## BaSrMgWO$_6$ (space group F$\bar{4}$3m)
r²SCAN results
remark: doubtful: the cell and its end members may not have kept one structure
Ba$_2$MgWO$_6$–Sr$_2$MgWO$_6$ mixing energy (Fm$\bar{3}$m endmembers as reference): 9.127 meV/atom